Simulation summary

Task: estimate the MACE-MPA-0 (machine-learned potential) result for TaMo (Pmmm).
Answer: average volume per atom 16.8 A^3/atom